## zinc-blende Si0.5Ge0.5, H interstitial defect, an ordered alloy, charge +1, C3v symmetry, atom: the defect's H, with 1 Si and 1 Ge as neighbours
r2SCAN results
highest local vibrational mode (LVM) frequency with only this atom allowed to move: 2049 cm^-1
Einstein wavenumber along the intermediate principal axis (all other atoms fixed): 321 cm^-1
lowest principal Einstein frequency of the atom with the rest of the lattice held fixed: 317 cm^-1

## amorphous carbon-doped silicon oxide (SiCOH) with a methyl/Si molar ratio of one third (represented by Si30C10O55H30), reaction Si-CH3 + H2O → Si-OH + CH4 of one molecule with one Si-CH3 bond, at one 1.83 Å bond picked for a low product, with the attacked Si bonded to 3 O and 1 C, and the leaving C to 3 H and 1 Si at angles of 109°, 112° and 113° to the bond
r²SCAN+rVV10 results
remark: the glass is a bond-switching model
change in zero-point energy on forming the prereaction complex from the gas-phase molecule and the empty glass: 0.11 eV
ΔZPE‡ relative to the separated gas molecule and glass host: -0.04 eV
ZPE of products minus ZPE of reactants (free gas and empty glass as reactants, by-product removed to the gas phase): 0.02 eV

## alpha-cristobalite SiO2 (101) surface carrying 4.9 × 10¹⁴ NH2/cm², band of the scissor of NH2 bonded to Si (7 modes per cell) at the reacting site before the step N-H* + HfCl4 → N-HfCl3* + HCl, 1.6 nm² cell
HSE06-D3(BJ) results
remark: such values missed their lab check in r2SCAN+rVV10; one of several forms of this termination
intensity-weighted mean harmonic frequency: 1586 cm^-1

## SiH(CH3)2* dissociation to Si(CH3)2* + H* at the (110) surface of molybdenum
RPBE//rev-vdW-DF2 results
remark: not checked against measurements
ΔE_rxn (species adsorbed separately): -0.11 eV